Simulation summary

- asymmetric coincidence-site-lattice GB in bcc Mo, Σ = 75, 52.2°, (3 -4 0)/(2 -11 10), with O interstitial, 142 sites prescreened with a machine-learned potential, this one at rank 1 from the most stable, 0.67 solute atoms per square nanometre: RPBE (remark: not checked against measurements) ΔE_seg (reference: solute at its most stable site in bulk Mo, negative = favourable) -2.71 eV
- gas-phase reaction Hf(CH3O)3Cp + C6H5OH → Hf(OC6H5)(CH3O)2Cp + CH3OH, second reactant: a molecular model of a phenolic hydroxyl; surface modeled: an oxidised carbon mask, or a resist: ωB97X-D3(BJ) Hf–O bond distance (reacting bond, first reactant) 1.94 Å, Mayer bond order of the reacting Hf-O bond in the first reactant 1.02, q_Hirshfeld(Hf) in the first reactant 0.73 e, length of the reacting H–O bond in the second reactant 0.96 Å, H–O Mayer bond order in the second reactant (reacting bond) 0.96
- Si dangling bond backed by two C and one N near the nitrided SiO2/4H-SiC(11-20) interface, 0.6 Å into the 4H-SiC from interface 2, total charge 0, reaction: Si• + H2 → Si-H + H: hybrid DFT (HSE06) (remark: one path at one site in one model; the end was held apart, and is no minimum; this method missed its lab check) formation energy of the final state from the neutral dangling bond and gas-phase H₂ 0.93 eV
- gaseous Ga(OiPr), name: isopropoxogallium: binary-encounter-Bethe (BEB) theory on Hartree-Fock orbitals with an ωB97M-V threshold (remark: not checked against measurements) total electron impact ionisation cross-section at 10 eV 0.163 Å², total electron impact ionisation cross-section at 12 eV 0.607 Å², total electron impact ionisation cross-section at 15 eV 1.71 Å², total electron impact ionisation cross-section at 20 eV 4.32 Å², total electron impact ionisation cross-section at 30 eV 8.17 Å², total electron impact ionisation cross-section at 50 eV 11.5 Å²
- gaseous Mg(CF3)2, name: bis(trifluoromethyl)magnesium: ωB97M-V//ωB97X-D3(BJ) Mg 3s character of the excess-electron orbital in the relaxed anion 54 %, C 2s character of the excess-electron orbital in the relaxed anion 10 %, C 2p character of the excess-electron orbital in the relaxed anion 7 %, added-electron orbital character not attributable to occupied free-atom shells (geometry-optimized anion) 27 %, RMS radius of the excess-electron orbital in the relaxed anion 2.2 Å
- bare TiN(100), RuO4 adsorbed on a full inhibitor layer of butylphosphonic acid (bound by BuPO3H2 → PC4H10O3* + ½ H2; 5.6 per nm²), less one molecule per cell,, 1.78 nm² cell, gas at 10 Pa: transition-state theory on rev-vdW-DF2//r2SCAN+rVV10 (remark: not checked against measurements; its electronic state is in doubt; the adsorbed precursor is ionized, so this holds only at about one per cell; with estimated vibrations) log10 of the equilibrium site occupancy (fraction of sites) by the intact molecule at 250 °C, neglecting reactions -2.1
- SiO₂/Si(001) stack, O atom (bonded to 2 Si at 1.62 to 1.63 Å with an angle of 128°; 2.9 Å from the defect's centre; 2.1 Å into the amorphous SiO2 from the interface) at an O dangling bond (backed by one Si) with F in place of the O (charge 0; 3.9 Å into the amorphous SiO2 from the interface) in a stack: HSE06 ΔSCF (remark: atoms' shifts narrowly missed their lab check; one small model of the interface) ΔBE(O 1s) vs. the interior mean of defect-free amorphous SiO₂ -0.53 eV
- the reaction SiHCH2CHCH2* → SiCH2CHCH2* + H* on Co/Si-terminated CoSi(100): RPBE//rev-vdW-DF2 forward activation barrier from the adsorbed reactant 0.30 eV
- amorphous In-Ga-Zn oxide (In:Ga:Zn = 2:1:1), In atom (bonded to 4 O; 2.60 Å from the defect) at interstitial H (charge +1; as a hydroxyl; nearest metals In at 2.6 Å, In at 2.8 Å, In at 2.8 Å, In at 3.0 Å and Ga at 3.1 Å): DFT (r2SCAN) (remark: not checked against measurements; a learned potential made the glass; without the cell's charged background, about 0.2 eV higher per unit of positive charge; with the core hole its sign may differ) In 1s BE shift (initial state only) vs. mean In BE of the defect-free film 0.39 eV, initial-state contribution to the In 1s binding energy shift, referenced to the same atom with no defect present 0.27 eV
- TiSi in Pnma, No. 62, oxygen at an interstitial site, most favorable position, O surrounded by 1 Si and 3 Ti atoms: DFT (r2SCAN) net Bader charge of oxygen -1.56 e, volume of the O atom's Bader basin 9.7 Å3
- α-cristobalite SiO2(101) with 4.9 single silanols per nm², reaction O-AlMe2* + N2H4 → O-AlMe(NHNH2)* + CH4 (co-reactant's ligand exchange; following O-H* + AlMe3 → O-AlMe2* + CH4; the grafted Al is bonded to one O and one OH of the surface), 1.63 nm² cell: RPBE//r2SCAN+rVV10 (remark: r2SCAN+rVV10 missed its lab check on barriers) transition-state energy relative to the adsorbed state 1.08 eV, energy of the transition state above the separated reactants 0.30 eV, Ea,rev (from adsorbed products) 0.57 eV
- mono-H-terminated Si(111), one H per top-layer Si, etch step (*Si)SiF3 + F2(g) → *SiF + SiF4(g) (F2 breaking the last Si-Si back bond), 1.15 nm² surface cell: RPBE//r2SCAN+rVV10 (remark: not checked against measurements) energy of the separated products relative to the separated reactants -7.52 eV
- gaseous ZrF4(py), name: tetrafluoro(pyridine)zirconium: binary-encounter-Bethe (BEB) theory on Hartree-Fock orbitals with an ωB97M-V threshold (remark: not checked against measurements; Hartree-Fock's electronic state may differ from DFT's) peak electron-impact total ionization cross section (TICS) 17.3 Å², electron energy at the ionization cross section maximum 98 eV
- interstitial H in amorphous In-Ga-Zn oxide (In:Ga:Zn = 5:1:6), charge +1, as a hydroxyl whose O is bonded to Zn at 1.99 Å, Zn at 2.00 Å, Zn at 2.08 Å, with the next O 1.58 Å from H: DFT (r2SCAN) (remark: a learned potential made the glass; this method's wavenumbers just missed their lab check) harmonic vibrational frequency of the O-H stretch 2819 1/cm, O-H bond length 1.010 Å, Bader charge of the hydrogen atom 0.62 e
- hexagonal La₂O₃, palladium at an interstitial site: G₀W₀@r2SCAN + r2SCAN relaxation energies (remark: a lower state may be missing; less sure for a partly filled d or f shell; r2SCAN misplaces the host's 4f levels; the host's gap may be too narrow; not converged with the cell's size; not checked against measurements) double donor level (2+/1+) above Ev 2.06 eV, donor level (1+/0) above Ev 2.61 eV
- (110)-oriented CuCl surface, reaction Cu* + Cl* + 2 CNCH3(g) → Cu vacancy + CuCl(CNCH3)2(g) at a top Cu atom (originally bonded to 3 Cl), 1.60 nm² surface cell: ωB97M-V//r2SCAN+rVV10 (remark: not checked against measurements; the whole slab distorted, so it may not be the real surface) overall energy of reaction per atom etched 0.52 eV
- Ru in P6₃/mmc, No. 194, randomly distributed B interstitials, 3.1 defects per 100 lattice sites, static lattice, directionally averaged: PBEsol + Kubo-Greenwood (remark: not checked against measurements) electrical resistivity in the T → 0 limit 8.0 μΩ·cm, ρ_res/c (c = defect concentration) 2.6 μΩ cm per % of sites
- amorphous In-Zn oxide (In:Zn = 1:5), O atom (bonded to 1 In and 3 Zn; 3.77 Å from the defect) at interstitial H (charge +1; as a hydroxyl; nearest metals Zn at 2.4 Å, In at 2.8 Å, Zn at 2.8 Å, Zn at 2.8 Å and In at 2.9 Å): HSE06 on r2SCAN geometries (remark: such values missed their lab check; a learned potential made the glass; includes a lasting rearrangement of the glass; the sign means little, as η is near 1) oxygen-17 quadrupolar coupling C_Q 2.80 MHz
- Al_1 on W(110): DFT-PBEsol (remark: the same calculation in r2SCAN+rVV10 missed its lab check on metal adatoms) adatom adsorption energy, E_ads = E(slab+atom) − E(slab) − E(atom) -4.317 eV
- Zn₁₁Ca in I4₁/amd, No. 141, structure optimized with r2SCAN: DFT-PBEsol vF (Fermi-surface average) 8.38 ×10⁵ m/s
- formation of [ZnCl]⁻ together with rearranged [SiH₃O]⁺ by electron impact on ZnCl(OSiH₃)(g): r2SCAN-D4//ωB97X-D3(BJ) (remark: not checked against measurements) Eth (thermochemical, 0 K) 8.52 eV
- amorphous InGaZnO4 (cooled at 270 K/ps), O atom (bonded to 1 In, 1 Ga and 1 Zn; 3.78 Å from the defect) at interstitial H (charge -1; as a hydroxyl; nearest metals Zn at 2.1 Å, Ga at 2.3 Å, Ga at 2.5 Å, In at 2.9 Å and In at 3.2 Å): LAK on r2SCAN geometries (remark: such values missed their lab check; a learned potential made the glass; metals trap two of the electrons, and in HSE06 such forms are almost never as stable as charge +1; includes a lasting rearrangement of the glass) oxygen-17 quadrupolar coupling C_Q 5.99 MHz
- InP in F-43m, No. 216, mode I cleavage on (110): DFT (r2SCAN) (remark: this method missed its lab check; leaves out plastic flow and lattice trapping) mode I critical stress intensity factor from the Griffith criterion, minimized over crack-front directions 0.357 MPa m^0.5, Griffith fracture toughness K_Ic (max. over crack front orientations) 0.387 MPa m^0.5
- gas-phase reaction Sn(OMe)4 + H2O → Sn(OH)(OMe)3 + MeOH: transition-state theory on r2SCAN-D4//PBE0-D3(BJ) (remark: not checked against measurements; the saddle lies below the separated products; the reactants first form a complex; the barrier from the reactants' complex may be much higher) log10 k_eff (s⁻¹) per molecule at 100 Pa co-reactant pressure and 200 °C 5.0, log10 k_eff (s⁻¹) per molecule at 100 Pa co-reactant pressure and 300 °C 4.6, log10 k_eff (s⁻¹) per molecule at 100 Pa co-reactant pressure and 400 °C 4.2